Calculations on a Cu-for-Au substitution (Cu_Au) in AuAg2Sn (I-4m2) (1 in every 8 substituted) with PET-OMAD-S (machine-learned potential) (remark: doubtful: it relaxed to a cell whose proportions differ from the given one's by over 8%) yield a substitution energy E_sub of 0.46 eV.
With PET-OMat-S (machine-learned potential), we obtain for Pd3Se2 (R32) a bulk modulus B_0 of 90 GPa.
Calculations on Pd4Si(101) (P4/nbm) (film thickness 9.1 Å) with HISS yield a vacuum work function of 4.77 eV.
With N12, we obtain for a neutral vacancy on the Al sublattice (V_Al) (site 3 of 3) in GaAl5As6 (P2) (24-site supercell) a computed max. energy gap near E_F of 1.084 eV and a computed highest occupied to lowest unoccupied eigenvalue gap of 0.000 eV.
Calculations on a Cd-for-Ga substitution (Cd_Ga) in Ti4GaN2 (Cmcm) (1 in every 6 substituted) with HSE yield a N(E) within ~0.4 eV of E_F of 0.334 states/eV per atom.
Calculations on B2NP (P-4m2) with PET-OMat-S (machine-learned potential) yield a C44 of 211.0 GPa, a ν_VRH of 0.160, an empirically estimated Vickers hardness of 29.27 GPa, an isotropic aggregate V_P of 12.24 km s⁻¹, a transverse sound velocity v_t of the polycrystalline aggregate of 7.782 km s⁻¹ and a Debye temperature (elastic) of 1241 K.
Calculations on Hf2FeIr2CoGa2 (P-4m2) with r²SCAN (remark: doubtful: it includes the strain energy of another functional's geometry) yield an enthalpy of formation of -0.66 eV per atom.
Calculations on a neutral Pt interstitial in PtSeTe (P3m1) (45-atom cell) with r²SCAN+D3(BJ) yield a maximum host-atom displacement of 0.231 Å.